Computed values

With rev-vdW-DF2, we obtain for CoI2 adsorbed on the Al/Co-terminated CoAl(110) surface a minimum bond length from adsorbed-species cobalt to surface aluminum of 2.32 Å, a minimum Co-Co bond length between adsorbate and surface of 2.62 Å, a minimum bond length from adsorbed-species iodine to surface cobalt of 2.66 Å, a minimum bond length from adsorbed-species iodine to surface aluminum of 3.12 Å and an intra-adsorbate Co–I bond length of 2.53 Å.